When Pt(MeCp)Me3 adsorbed on bare Al(111) (coverage 0.91 per nm², reacted: split into PtC3H9 (on Al) and C6H7 (on Al), 5 Pt-C bonds opened) is calculated with r²SCAN+rVV10 (remark: this method missed its lab check; other products may be lower), the energy change on reactive adsorption of the gas-phase molecule (negative if exothermic) is -1.92 eV. We ran ωB97M-V//r²SCAN+rVV10 on TaCl5 adsorbed on bare monoclinic HfO2(001) (coverage 0.95 per nm², reacted: split into TaCl4 (on Hf and O) and Cl (on Hf), 1 Ta-Cl bond opened) (remark: not checked against measurements; the surface is metastable, as it has a lower form; other products may be lower) and found that its energy change on reactive adsorption of the gas-phase molecule (negative if exothermic) is -4.94 eV.